First-principles data

When Ca-doped SrTiO$_3$ perovskite (4 Ca replacing Sr per 8 f.u.) (one SQS supercell at zero stress, Pmm2 symmetry, a$_{pc}$ ≤ b$_{pc}$ ≤ c$_{pc}$) is calculated with PBEsol on r2SCAN+rVV10 geometries (remark: this method missed its lab check), the ε$_∞$,aa is 6.06, the clamped-ion permittivity along the b axis is 6.05 and the c-axis electronic dielectric constant is 5.50.
We ran r2SCAN on chlorine incorporated in place of oxygen in an amorphous Ga-Zn-O network (Ga-to-Zn ratio of 1 to 1) (O site, d(O–Ga) = 1.92, 1.96 Å and d(O–Zn) = 2.00, 2.21 Å in the defect-free cell, E$_F$ = E$_{CBM}$, chemical potentials from ½Cl$_2$ and ½O$_2$) (remark: a learned potential made the glass; not checked against measurements; one site in one model; the ion has left its site, so it's more like an interstitial near a neutral vacancy; includes a lasting rearrangement of the glass) and found that its E$_{form}$, charge state -1 is 2.50 eV.
We ran B2GP-PLYP-D3(BJ)//ωB97X-D3(BJ) on the gas-phase dissociative ionization e⁻ + GaCl(NMe2) → GaCl + NMe2⁺ + 2 e⁻ (remark: not checked against measurements; a ground state's spin is unsure; the ion is taken intact, though it has a lower isomer) and found that its thermochemical threshold E$_{th}$(0 K) is 9.73 eV.
We ran r2SCAN on interstitial O in a non-crystalline In-Ga-Zn mixed oxide (In:Ga:Zn = 1:4:1 by moles of metal) (at a site where it rests at charge 0 as a peroxide ion, with O bonded to Ga at 1.85 Å, and O bonded to Ga at 1.87 Å, Ga at 2.26 Å, Fermi level at the conduction band minimum, against ½O2) (remark: a learned potential made the glass; not checked against measurements, and a related check on crystals missed; a single hole may be bound too weakly; one site in one model; includes a lasting rearrangement of the glass; a lower form of another sort isn't counted) and found that its E$_{form}$, charge state -1 is -0.14 eV.
When interstitial As in cubic SrTiO3 (Pm-3m) (in the growth that favours it most, with chemical potentials relative to the elements of 0 eV for As) is calculated with r2SCAN with HSE06 band edges (remark: a lower state may be missing; an unsure finite-size correction; not checked against measurements), the formation energy at the VBM for charge state +5 is -4.92 eV.
When the reaction CH3C(C)O* → CH3CO* + C* on Ir(111) is calculated with RPBE//rev-vdW-DF2 (remark: not checked against measurements), the ΔE of reaction with adsorbates at infinite separation is 0.12 eV.
When dissociative electron capture by gaseous NbCl$_5$(OH$_2$) to give NbCl$_4$(OH$_2$) + Cl⁻ is calculated with r2SCAN-D4//ωB97X-D3(BJ) (remark: not checked against measurements), the thermochemical threshold E$_{th}$(0 K) is -0.44 eV.
When an O atom (bonded to C, and to Al of the surface) of intact adsorbed acetylacetone (enol) on amorphous Al$_2$O$_3$ with a surface fluorine density of 7.2 nm⁻² (areal coverage of 0.90 per square nanometer) is calculated with r2SCAN on r2SCAN+rVV10 geometries (remark: one small patch, and a learned potential made the glass; the surface is metastable, as it has a lower form), the ground-state q$_{Bader}$(O) is -1.33 e, the O Bader charge (core-hole state, incl. hole charge) is -0.77 e and the adsorbate's uptake of Bader electrons in response to core ionisation (overstates the charge transfer) is 0.10.
We ran optB88-vdW//rev-vdW-DF2 on the reaction AlH* → Al* + H* on Al/Sc-terminated Al3Sc(111) (remark: the same calculation in rev-vdW-DF2 missed its lab check) and found that its activation energy from the adsorbed reactant is 0.36 eV.
When the reaction Ru(cymene)(chd) → RuC16H20* + H* + H* (in which further bonds part too; Ru(cymene)(chd) = (1,3-cyclohexadiene)(p-cymene)ruthenium) on bare W(110) slab (supercell area 1.13 nm², p$_{gas}$ = 10 Pa) is calculated with transition-state theory on r2SCAN+rVV10 (remark: this method missed its lab check on sticking probabilities; crowded by its periodic images; from a constrained structure, not a true saddle; other bonds change too; the adsorbed molecule has a nearly broken bond; with estimated vibrations), the log10 of net reaction events per site per second at 150 °C, disregarding competing reactions is 3.3, the log10 of net reaction events per site per second at 250 °C, disregarding competing reactions is 4.1, the log10 of net reaction events per site per second at 350 °C, disregarding competing reactions is 4.1 and the log10 of net reaction events per site per second at 450 °C, disregarding competing reactions is 4.0.
We ran a collision-limit estimate on PBE0-D3(BJ) with Lindemann falloff on the gas-phase reaction AlH2I → AlHI + H (remark: not checked against measurements) and found that its log10 of the upper-bound rate coefficient in s⁻¹ (300 °C, 100 Pa N$_2$ buffer gas) is -17.3.
We ran r2SCAN+rVV10 on r2SCAN geometries on an extra Cs atom in organosilicate glass (SiCOH) with two methyl groups to three Si (Fermi level at mid-gap) (remark: not checked against measurements; the glass is a bond-switching model) and found that its lowest-energy charge state is 1 e.